Computed values

Calculations on SnPb2CdS4 in C2/m with GGA-PBEsol yield an electron effective mass of 0.23 electron masses.
With LDA, we obtain for C12H12N2S2 in P-1 an electron effective mass of 1.36 electron masses.
Calculations on CaB2Se4 in I4/m with MS2 yield an electron effective mass of 0.92 electron masses.
With r²SCAN, we obtain for PdBaS2 in Cmcm (-2% biaxial strain in the (001) plane) an electron effective mass of 0.58 electron masses.
Calculations on ordered NaAuSe0.5S2.5 in C2 with GGA-PBEsol (remark: doubtful) yield an electron effective mass of 0.48 electron masses.
Calculations on HfGeO4 in Pmmn (on the lattice of HfTiO4) with r²SCAN yield an electron effective mass of 0.28 electron masses.
Calculations on defect chalcopyrite Al2CdSe4 in I-4 (+1.6% biaxial strain in the (001) plane, other dimensions held) with LDA yield an electron effective mass of 0.17 electron masses.
Calculations on ScGe2BiTe5 in P3m1 with GLLB-SC yield an electron effective mass of 0.29 electron masses.
With WC, we obtain for anti-K2NiF4-type Bi2Ca4O (+1% uniaxial strain along [100]) an electron effective mass of 0.19 electron masses.
With r²SCAN, we obtain for C16H10ZnN4O2 in P-1 (remark: doubtful) an electron effective mass of 5.30 electron masses.
With GLLB-SC, we obtain for chalcopyrite AlLiTe2 an electron effective mass of 0.39 electron masses.
With r²SCAN, we obtain for YS2 in C2/m an electron effective mass of 0.44 electron masses.